First-principles data

Zn3SeTe2 (space group Cmc21), +4.5% biaxial strain in the (001) plane by DFT (PBE) -> half-trace of the in-plane stress tensor (compression negative) 3.839 GPa
Ta$_2$Ag (space group I4/mcm), on the lattice of Ta2Ni by DFT (PBE) -> average nearest-neighbor distance ⟨d$_{NN}$⟩ 2.560 angstrom, ⟨d$_{NN}$⟩ (Ag site, 10-fold coordination) 2.622 angstrom
FeCo$_7$ (space group P4/mmm), -1.5% uniaxial strain along [100] by DFT-LDA -> density of electronic states g(E) within roughly 0.2 eV on either side of the Fermi level 1.265 states/eV per atom, spin polarisation in the vicinity of the Fermi level -47.48 %, highest spin magnetic moment among all atomic sites 2.357 μ_B
Rb$_4$Pd$_3$Ni$_3$S$_8$ (space group C2) by SevenNet-0 (machine-learned potential) -> formation energy -0.7 eV atom⁻¹
GeSb$_2$S$_4$ (space group I-4m2) by r2SCAN+rVV10 (remark: doubtful: it includes the strain energy of another functional's geometry) -> formation energy -0.2 eV atom⁻¹
ordered Si$_{0.5}$Ge$_{0.5}$ (space group P2$_1$/m), +2% biaxial strain in the (001) plane, other dimensions held by DFT (PBE) -> effective mass of electrons 0.14 m_0
Au5HBr4 (space group I4/mmm) by PBE+D3(BJ) -> V/N 27 Å^3/atom
LaAgW$_2$O$_8$ (space group C2/m), -2% biaxial strain in the (001) plane by DFT (PBEsol) -> V/N 13 Å^3/atom
TiAl (space group P-6m2), -1.6% biaxial strain in the (11-20) plane by DFT (PBE) -> density of electronic states g(E) within roughly 0.2 eV on either side of the Fermi level 1.266 states/eV per atom, mean Fermi velocity ⟨v$_F$⟩ 2.923 10⁵ m/s, strain-induced change in total energy 2.496 meV per atom, half-trace of the in-plane stress tensor (compression negative) -1.453 GPa
HfSSe, 2D sheet, +2% biaxial strain in its plane by r2SCAN meta-GGA -> theoretical band gap 1.4 eV
ScMn$_2$AlC (space group P4/mmm), spins ferromagnetic by DFT (PBEsol) -> magnetization M 0.5 μ_B/atom
ordered Ge$_{0.5}$Si$_{0.5}$O$_2$ (space group P321), P321 order with 25% unlike pairs by r2SCAN meta-GGA -> D$_{calc}$ 2.727 g/cc, average nearest-neighbor distance ⟨d$_{NN}$⟩ 1.659 angstrom
Hg$_6$S$_5$Se (space group P-3m1) by DFT (PBE) (remark: doubtful: it includes the strain energy of another functional's geometry) -> formation energy 0.0 eV atom⁻¹
L12 PdCu$_3$ by DFT-LDA -> frequency of the lowest Γ-point optical mode (negative values denote imaginary frequencies) 159.6 cm^-1
LiRhGa$_2$ (space group Fm-3m) by PET-OMAD-S (machine-learned potential) -> G$_H$ 36.10 GPa, Young's modulus (Voigt–Reuss–Hill average) 98.05 GPa, elastic stiffness c11 126.7 GPa, elastic stiffness c12 109.3 GPa, elastic stiffness c44 83.25 GPa, ν (Hill average) 0.358
Zr$_4$CrN$_5$ (space group I4/m) by SevenNet-l3i5 (machine-learned potential) -> frequency of the lowest Γ-point optical mode (negative values denote imaginary frequencies) -129.5 cm^-1